Ca<sub>3</sub>NaO<sub>6</sub>Ru (space group R-3c, no. 167), iridium incorporated on the ruthenium sublattice, substitution level 1/4; GGA-PBEsol (remark: not the ground state; doubtful); total spin magnetic moment of the cell: 7 μ_B; maximum site-projected spin moment: 1.590 μ_B
Co<sub>3</sub>Zn (space group R-3m, no. 166), (11-20)-oriented surface, film 7.5 angstroms in thickness; HISS (remark: doubtful: the cells may be in different spin or electronic states, so their differences needn't come from the stated change); electronic DOS in a window of about ±0.2 eV centered on the Fermi energy: 0.185 states/eV per atom; spin polarization near E<sub>F</sub>: 37.69 %; maximum site-projected spin moment: 2.269 μ_B
Ca<sub>2</sub>Ge<sub>2</sub>Pt (space group C2/m, no. 12); LDA; electronic DOS in a window of about ±0.4 eV centered on the Fermi energy: 0.428 states/eV per atom
Nb<sub>3</sub>S<sub>8</sub>Ti (space group P-3m1, no. 164); GFN1-xTB (tight binding) (remark: doubtful: it relaxed to a cell whose proportions differ from the given one's by over 8%); elastic tensor component C<sub>33</sub>: 163.5 GPa; elastic tensor component C<sub>44</sub>: 16.98 GPa; highest phonon frequency at q = 0 for the cell used in the calculation: 356.8 1/cm; TiS<sub>2</sub>–NbS<sub>2</sub> mixing energy (P-3m1 endmembers as reference): 17.53 meV atom⁻¹; isotropic Poisson ratio (VRH): 0.293
SrRhZn (space group P4/nmm); PET-OMAD-S (machine-learned potential); elastic tensor component C<sub>44</sub>: 22.76 GPa; isotropic Poisson ratio (VRH): 0.217; polycrystalline P-wave velocity: 3.392 km/s; polycrystalline shear wave velocity: 2.040 km/s; Θ<sub>D</sub> (elastic): 235.6 K
L-FMg<sub>2</sub>N, (110)-oriented surface, film 5.9 angstroms in thickness; r²SCAN; valence band maximum below the vacuum level: 3.95 eV
Ba<sub>8</sub>Pd<sub>2</sub>Pt<sub>3</sub> (space group C2/m, no. 12); MS-PBEl; electronic DOS in a window of about ±0.4 eV centered on the Fermi energy: 0.531 states/eV per atom
CoIr<sub>2</sub> (space group I4/mmm, no. 139), (001)-oriented surface, film 10.9 angstroms in thickness; HSE06; computed bandgap: 0.00 eV
Zr2O (space group P-3m1), (11-20) surface, 8.2 Å film; LDA; electronic DOS in a window of about ±0.2 eV centered on the Fermi energy: 0.684 states/eV per atom
B<sub>4</sub>Ir<sub>5</sub>La<sub>2</sub> (space group Fmmm, no. 69), cobalt incorporated on the iridium sublattice (site 2 of 3), substitution level 1/15; HSE06 (remark: doubtful: it includes the strain energy of another functional's geometry); energy of substitution: 1.33 eV
Mg4SnGeO8 (space group Cm); GGA-PBEsol (remark: doubtful); orientationally averaged effective hole mass (harmonic average): 2.008 m_0
Ge<sub>2</sub>PtSe<sub>2</sub>Te<sub>2</sub> (space group C2/m, no. 12), nanosheet, 3 layers thick; HSE06+D3; cleavage energy: 0.26 J/m2